DFT results

Calculations on Mn2O6PdY (Immm) with r²SCAN yield a net magnetization of 0.00 Bohr magnetons per atom. Calculations on BaO6Te2 (Cmcm) with r2SCAN+rVV10 yield a net magnetization of 0.00 Bohr magnetons per atom. With r²SCAN, we obtain for AlMg2SbSe5 (P3m1) a net magnetization of 0.00 Bohr magnetons per atom. Calculations on Cl6CuSe2 (P-1) with r2SCAN+rVV10 yield a net magnetization of 0.00 Bohr magnetons per atom.